When the (001) facet of Y4C7 (P2_1/c, #14) (terminated by Y over 2 C) is calculated with r2SCAN, the calculated surface gap is 0.47 eV.

When the (010) facet of BaF3 (Pmmn, #59) (terminated by F over BaF) is calculated with r2SCAN, the calculated surface gap is 1.48 eV.

When the (10-2) facet of Tm2OS2 (P2_1/c, #14) (terminated by S over Tm) is calculated with r2SCAN (remark: 4f levels left out), the calculated surface gap is 3.08 eV.

We ran r2SCAN on the (10-11) surface of RbSbF6 (R-3) (ending in half a plane of Rb over F) and found that its calculated surface gap is 6.14 eV.

When the (0001) facet of ScSiSe3 (R-3, #148) (terminated by 3 Se over Si) is calculated with r²SCAN+rVV10, the calculated surface gap is 1.46 eV.

When the (011) facet of BeSiAsP (I2_12_12_1, #24) (terminated by half a plane of As over Be) is calculated with r2SCAN, the calculated surface gap is 0.90 eV.

When the (111) facet of rock-salt PbPo (terminated by half a plane of Po over Pb) is calculated with r²SCAN+rVV10, the calculated surface gap is 0.57 eV.

We ran r2SCAN on the (100) facet of mullite-type PbAlO4B (terminated by O (out of 3 O) over B, 2 O (out of 3 O) and O) and found that its calculated surface gap is 2.90 eV.

We ran r²SCAN+rVV10 on the (010) surface of LiHSO4 (P21/c) (ending in LiO over O) and found that its calculated surface gap is 6.55 eV.

When the (100) facet of keatite (SiO2) (P4_32_12, #96) (terminated by O over Si and O) is calculated with r2SCAN, the calculated surface gap is 2.50 eV.

We ran r2SCAN on the (10-12) facet of Mg2CaN2 (P-3m1, #164) (terminated by half a plane of Ca over Mg) and found that its calculated surface gap is 1.23 eV.

When the (101) facet of MgCs3H5 (I4/mcm, #140) (terminated by half a plane of H over H and Cs) is calculated with r2SCAN, the calculated surface gap is 2.62 eV.

When the (130) facet of Nb2MgS4 (Pnnm, #58) (terminated by S over S and 2 Nb) is calculated with r2SCAN, the calculated surface gap is 0.00 eV.

When the (0001) facet of RuInBa2O6 (P-3m1, #164) (terminated by half a plane of In over 3 O) is calculated with r2SCAN, the calculated surface gap is 0.35 eV.

When the (110) surface of Cu2MgSiS4 (Pmn21) (ending in MgS over CuS) is calculated with r2SCAN, the calculated surface gap is 2.22 eV.

When the (11-3) facet of FeCuY2O6 (P2_1/c, #14) (terminated by O over 3 O) is calculated with r²SCAN+U, the calculated surface gap is 0.48 eV.

We ran r²SCAN+rVV10 on the (110) facet of rock-salt NaBr (Fm-3m, #225) (terminated by half a plane of NaBr over NaBr) and found that its calculated surface gap is 4.99 eV.

When the (001) facet of CuYOSe (P4/nmm, #129) (terminated by half a plane of Cu over Se) is calculated with r2SCAN, the calculated surface gap is 1.09 eV.

We ran r²SCAN+U on the (001) surface of Co(VO)2(PO4)2 (P21/c) (ending in O over half a plane of P and 2 O) and found that its calculated surface gap is 1.57 eV.

We ran r2SCAN on the (20-1) facet of TiGa4O8 (C2/m, #12) (terminated by O over Ga) and found that its calculated surface gap is 2.15 eV.

We ran r²SCAN+U on the (01-12) facet of VTiO3 (R-3, #148) (terminated by O over O and TiV) and found that its calculated surface gap is 1.04 eV.

We ran r²SCAN+rVV10 on the (0001) surface of Ba3Bi2Te2S4 (R-3m) (ending in Te over Bi) and found that its calculated surface gap is 0.93 eV.

When the (112) surface of Sr3TiO5 (I4/mcm) (ending in half a plane of Sr4O2 over 2 O) is calculated with r2SCAN, the calculated surface gap is 2.18 eV.

We ran r2SCAN on the (110) facet of wurtzite-derived MoZn3N4 (terminated by Zn over N and Zn) and found that its calculated surface gap is 2.46 eV.